Calculated properties

| Formula | Method | Calculated smallest valence-to-conduction band gap at the same k-point [eV] | observed |
|---|---|---|---|
| gallium arsenide (GaAs) | HSE06@PBE | 1.251 | band gap = 1.4 eV (cubic, 298 K) |